Simulation summary

| Crystal | Space group | Case | Functional | Remark | Ionisation energy (DD-RSH-CAM) [eV] | Depth of the DD-RSH-CAM conduction band minimum below the vacuum level [eV] | experiment |
|---|---|---|---|---|---|---|---|
| (10-10) trigonal Al1 Ga1 N2 surface | P3m1 | atoms: as cut | DD-RSH-CAM, as a correction to r²SCAN+rVV10 | from the mean of two faces 0.6 eV apart | 6.53 | 1.61 | - |
| (010) triclinic Mg1 Nb1 O4 surface | P-1 | - | DD-RSH-CAM, as a correction to r²SCAN+rVV10 | - | 7.63 | 1.39 | - |
| BeCdSi2P4 | I-4 | (110) surface | DD-RSH-CAM, as a correction to r²SCAN | from the mean of two faces 0.4 eV apart | 5.88 | 3.81 | - |
| (001) monoclinic Bi1 Sb7 Te12 surface | C2/m | - | DD-RSH-CAM, as a correction to r²SCAN+rVV10 | - | 4.72 | 4.33 | - |
| (10-1) monoclinic Mg5 O6 Zn1 surface | C2/m | - | DD-RSH-CAM, as a correction to r²SCAN | - | 7.09 | -0.39 | - |
| Nb3Sb5O15 | Pnc2 | (100) surface | DD-RSH-CAM, as a correction to r²SCAN+rVV10 | the crystal distorts in a learned potential | 4.92 | 1.53 | - |
| (010) mullite-type Bi2Ga4O9 surface | - | - | DD-RSH-CAM, as a correction to r²SCAN+rVV10 | about 0.8 eV less on a face of like energy; the crystal distorts in a learned potential | 7.36 | 2.21 | - |
| (210) barite-type barium selenate surface | - | - | DD-RSH-CAM, as a correction to r²SCAN | - | 10.65 | 1.90 | - |
| (001) monoclinic Ge1 N4 Si1 Zn2 surface | P21 | - | DD-RSH-CAM, as a correction to r²SCAN+rVV10 | - | 7.41 | 2.57 | - |
| Ba2SiTe4 | P21/m | (10-1) surface | DD-RSH-CAM, as a correction to r²SCAN+rVV10 | - | 4.53 | 2.46 | - |
| gamma-GeTe | Pnma | (100) surface | DD-RSH-CAM, as a correction to r²SCAN+rVV10 | - | 4.27 | 4.00 | GeTe (R3m): electron affinity 4.2 eV (2e+20 carriers per cm³, from Al-Al2O3-GeTe junction, tunnelling) |
| InGa3N4 | Cm | (10-1) surface | DD-RSH-CAM, as a correction to r²SCAN | - | 6.23 | 3.78 | - |
| (101) tetragonal Ba3 In2 O6 surface | I4/mmm | - | DD-RSH-CAM, as a correction to r²SCAN | - | 5.43 | 2.28 | - |
| (02-27) rhombohedral Ba3 Lu4 O9 surface | R3 | - | DD-RSH-CAM, as a correction to r²SCAN+rVV10 | about 0.4 eV more on a face of like energy | 5.70 | -0.62 | - |
| (100) cubic perovskite thallium magnesium fluoride surface | - | - | DD-RSH-CAM, as a correction to r²SCAN+rVV10 | - | 7.21 | 0.60 | - |
| (0001) trigonal Ba1 Ca2 Mg1 O8 Si2 surface | P-3 | - | DD-RSH-CAM, as a correction to r²SCAN | about 1.7 eV less on a face of like energy | 8.10 | -0.70 | - |